DFT results

Task: estimate the r2SCAN meta-GGA result for orthorhombic YCuAl2 [Cmcm].
Answer: width of the hyperbolic range of photon energy 0.00 eV, chroma C* 2, lightness L* 80, redness a* -1, yellowness b* 0.00 and least plasma energy over polarisations 2.50 eV

Task: estimate the HSE06 hybrid DFT result for monoclinic KNa7Be4I16 [Pm].
Answer: theoretical band gap 4.4 eV

Task: estimate the r2SCAN meta-GGA result for hexagonal CeBeB [P-62m].
Answer: density 5.97 g/cm³, energy above competing phases 407 meV/atom, cohesive energy 4.58 eV/atom and states at Fermi level 0.99 per eV per atom

Q: What does r2SCAN meta-GGA give for W3Be2B2 [Immm]?
A: The volume is 10 Å³ per atom.

Q: What does r2SCAN+rVV10, from the Fermi surface give for Y6C3I7 [Cm]?
A: The mean plasma frequency is 1.22 eV.

Task: estimate the DFT (PBEsol) result for tetragonal OsO2Cl [P4/mmm].
Answer: formation energy -0.8 eV per atom

Task: estimate the r2SCAN with independent particles and r2SCAN's gap, at 589 nm result for NaCl-type cesium fluoride (gap: own, wavelength: 589, thickness: 500).
Answer: refractive index at 589 nm, if that lies below the direct gap 1.57 and birefringence at 589 nm, if that lies below the direct gap 0.000

Q: What does PBE0 give for RbTaO2(OH)2 [P31m]?
A: The theoretical band gap is 5.7 eV.

Q: What does r2SCAN+rVV10 give for monoclinic S3O8 [Cm]?
A: The density is 2.25 g/cm³, the energy above competing phases is 44 meV/atom and the cohesive energy is 4.00 eV/atom.

Task: estimate the r2SCAN meta-GGA result for monoclinic Li4(BH4)Cl3 [Cc].
Answer: static dielectric constant 5

Task: estimate the r2SCAN meta-GGA result for La3Ni4Ge2 [P-62m].
Answer: formation energy -0.6 eV per atom

Q: What does r2SCAN meta-GGA give for monoclinic Nb2Se [C2/m]?
A: The formation energy is -0.6 eV per atom.

Q: What does r2SCAN meta-GGA give for monoclinic RhBO3 [C2/c]?
A: The net magnetic moment is 0.0 μB per atom.

Q: What does r2SCAN meta-GGA give for LiNiBeSi [F-43m]?
A: The volume is 10 Å³ per atom.

Task: estimate the HSE06 hybrid DFT result for Rb2LiAlF6 [P4/mmm].
Answer: theoretical band gap 9.3 eV

Task: estimate the r2SCAN, from the Fermi surface result for orthorhombic ZrRh [Pnma].
Answer: mean plasma frequency 3.09 eV

Q: What does r2SCAN+rVV10 give for hexagonal BaAlSi [P-6m2]?
A: The net magnetic moment is 0.0 μB per atom.

Q: What does r2SCAN meta-GGA give for tetragonal ScPd2Ge2 [I4/mmm]?
A: The formation energy is -0.7 eV per atom.

Task: estimate the vdW-DF3-opt2 result for monoclinic antimony phosphate (SbPO4) [P2_1/m].
Answer: density 4.43 g/cm³ and energy above competing phases -71 meV/atom
In experiments on SbPO4 (P21/m), the density is 4.45 g/cm³ (X-ray density).

Q: What does HSE06 hybrid DFT give for Na5Li4Ta3S12 [P2/c]?
A: The net magnetic moment is 0.0 μB per atom.

Task: estimate the HSE06 hybrid DFT result for rhombohedral lead magnesium tungstate (Pb2MgWO6) [R3].
Answer: electronic permittivity 5.32, lowest optical vibration at Γ 47 cm⁻¹ and highest vibration at Γ, with the longitudinal shift 843 cm⁻¹

Task: estimate the r2SCAN meta-GGA result for monoclinic Pb2CuIn3Se7 [Cm].
Answer: theoretical band gap 0.4 eV

Task: estimate the r2SCAN meta-GGA result for orthorhombic Li2MgSiS4 [Pmn2_1].
Answer: reflectance at 58.4 nm by TDDFT 6.0 %, reflectance at 30.4 nm by TDDFT 0.14 %, depth of absorption at 58.4 nm by TDDFT 25.7 nm, depth of absorption at 30.4 nm by TDDFT 462.2 nm and depth of absorption at 30.4 nm over that at 58.4 nm 18.0

Q: What does r2SCAN meta-GGA give for tetragonal Pt4Be3 [P4/mmm]?
A: The resistivity at 300 K of a square wire 8 nm wide in r2SCAN is 13.6 μΩ cm.

Task: estimate the r2SCAN+rVV10 result for rhombohedral Cs2RbBiCl6 [R-3].
Answer: lowest optical vibration 30 cm⁻¹ and top vibration frequency 266 cm⁻¹

Task: estimate the r2SCAN+rVV10 result for tetragonal CsInO2 [I-42d].
Answer: net magnetic moment 0.0 μB per atom

Task: estimate the r2SCAN, of the electrons alone, at long wavelengths result for cubic rubidium tantalate (RbTaO3) [Pm-3m].
Answer: refractive index 2.272 and birefringence 0.000

Q: What does r2SCAN, on the structure from r2SCAN+rVV10 give for KAsF6 [P-1]?
A: The electronic permittivity in r2SCAN is 1.79.

Q: What does vdW-DF-cx give for orthorhombic LuSI [Pmmn]?
A: The theoretical band gap is 2.3 eV.

Task: estimate the r2SCAN meta-GGA result for Zr2ZnGa5 [I4/mmm].
Answer: phonon-limited resistivity at 300 K along the best direction in r2SCAN 13.46 μΩ cm, ratio of the highest to the lowest resistivity by direction in r2SCAN 1.01, phonon-limited resistivity at 77 K by Ziman's formula in r2SCAN 2.17 μΩ cm, rise of the phonon-limited resistivity with temperature at 300 K in r2SCAN 0.359 % per K, Drude lifetime of the electrons at 300 K in r2SCAN 10.1 fs and plasma energy in r2SCAN 5.99 eV

Q: What does r2SCAN with independent particles and HSE06's gap give for rhombohedral KLuO2 [R-3m] (gap: HSE06, wavelength: 589, thickness: 500)?
A: The spread of the onset of absorption between polarisations is 0.16 eV, the absorption coefficient at 589 nm is 0.00 per μm, the electronic permittivity by independent particles is 3.35 and the Abbe number is 44.0.

Task: estimate the harmonic phonons (r2SCAN+U, with PBEsol+U's Born charges) result for orthorhombic LiCo2AlO4 [Pmn2_1].
Answer: root-mean-square displacement of Li along one axis at 0 K by r2SCAN+U 0.0801 Å and mean force constant of Li by r2SCAN+U 71 N/m